Simulation summary

formula; space group; functional; formation energy from the elements [eV/atom]
La2Rh2Ge; C2/c; DFT (r2SCAN); -0.89
Sc3Au5; P4/mmm; DFT (r2SCAN); -0.86
Tl2MnSnI6; R3; r2SCAN+U+rVV10; -0.65
Pd6Pt2Bi; C2/m; DFT (r2SCAN); -0.10